First-principles data

According to r2SCAN+rVV10, the etch step H(g) → H (on the site's neighbour Si), with the surface's Si-Si parted (the first reaction of H• near the Ge-Si back bond of (*Ge)(*Si)(*SiH)GeH) on Si0.5Ge0.5(100)-(2×1), with one H on each dimer atom (near the site: one Si that starts bonded to Si at 2.34, Si at 2.36, Si at 2.39 and Ge at 2.40 Å, 1.22 nm² cell) (remark: one random arrangement of the alloy) has a length of the newly formed Si–H bond in the product of 1.51 Å.